A pair made of the O vacancy and O-site N in sapphire (Al$_2$O$_3$) (charge 0, C1 symmetry, local vibrational mode: the only one) was studied in RPBE at r2SCAN's lattice (remark: its lab check passed, but had no case like this), where its wave number within the harmonic approximation equals 926 cm-1.